We ran RPBE//rev-vdW-DF2 on the reaction Ru(C6H6)(tmm)* + O* → Ru(C6H6)* + CH2C(CH2)CH2O* on Ru(0001) (tmm: trimethylenemethane) (remark: this method puts whole depositions too far uphill) and found that its energy of reaction with all species adsorbed separately is -1.25 eV.

When the reaction C2F3O* → CF3* + CO* at a full inhibitor layer of CF3COOH (bound by CF3COOH → C2OF3* + O* + ½ H2; 3.9 per nm²) on bare Mo(110) (1.54 nm² cell) is calculated with r2SCAN+rVV10 (remark: this method missed its lab check on layers' densities and losses; the products may lie far above their lowest places), the reaction energy to the adsorbed products is 1.37 eV.